Calculated properties

With HSE06, we obtain for the aluminum-aluminum pair (Al_Zr–Al_Zr) in baddeleyite (ZrO2) (charge -1, spin 1/2, about C1 symmetry, nucleus: Zr with 7 O at 2.09 to 2.25 Å, 3.42 Å from the atom with the most spin) (remark: this charge is never the stable one; the isotropic part is numerically unsure by about 3 MHz; the isotropic part lacks core polarization) an isotropic hyperfine parameter a for zirconium-91 of 2.56 MHz.